DFT results

formula & space group & theory & remark & mean electron mass [m_e] \\
\hline
CsVCl$_{6}$ & C2/m, no. 12 & HSE03 & doubtful & 2.93 \\
AuCoS$_{2}$ & R$\bar{3}$m, no. 166 & TASK & - & 0.49 \\
PdTeO$_{3}$ & P2$_{1}$/m, no. 11 & r²SCAN+rVV10 & - & 0.64 \\
Al5GaSe6 & Cm & r²SCAN+D3(BJ) & doubtful & 0.46 \\
BaAl$_{2}$Po$_{4}$ & I422, no. 97 & DFT (r2SCAN) & - & 0.28 \\
Pb$_{4}$SnS$_{2}$Se$_{3}$ & R$\bar{3}$m, no. 166 & DFT (r2SCAN) & doubtful & 0.14 \\
In$_{4}$AlBP$_{4}$As$_{2}$ & P1, no. 1 & DFT (PBEsol) & - & 0.07 \\
Hg$_{4}$Mg$_{8}$Te$_{7}$SSe$_{4}$ & P3m1, no. 156 & DFT (r2SCAN) & - & 0.09 \\